First-principles data

OsGa31Sb8As24 (Cm) by r2SCAN+rVV10 => density 5.56 g/cm³, E_compound − E_competing phases 70 meV per atom, cohesion energy 3.41 eV per atom, DOS at EF 0.00 per eV per atom
zincblende aluminum antimonide by DD-RSH-CAM with spin-orbit coupling => theoretical difference between the lowest direct and fundamental band gaps (E_dir − Eg) in DD-RSH-CAM 0.63 eV
Ba4PbBi3O12 (C2/m) by r2SCAN => theoretical bandgap energy 0.0 eV
Cu2SnSeS2 (Cmc21), (100) surface by RPBE (remark: relaxed again to a volume 9% larger than its try's) => RPBE adsorption energy of H 0.09 eV